First-principles data

| Crystal | Case | Theory | Remark | Isotropic HFCC of ⁶⁷Zn [MHz] | Smallest-magnitude principal component of the zinc-67 hyperfine interaction [MHz] | Intermediate-magnitude principal component of the zinc-67 hyperfine interaction [MHz] | Principal value of A(⁶⁷Zn) with the largest magnitude [MHz] |
|---|---|---|---|---|---|---|---|
| amorphous InGaZnO4 of low density (5.53 g/cm³) | Zn atom (neighbours O at 1.99, 2.00, 2.09, 2.11 and 2.11 Å; nearest metal Zn at 3.01 Å; 6.3 Å from the defect) at an O vacancy (charge +1; the missing O was bonded to 3 In and 1 Ga; nearest metals Ga at 2.2 Å, In at 2.3 Å, In at 2.4 Å, In at 2.8 Å and In at 3.0 Å) | HSE06 on r2SCAN geometries | not checked against measurements; a learned potential made the glass; the isotropic part lacks core polarization; this form is never the stable one in HSE06 | 7.2 | 5.6 | 6.7 | 9.4 |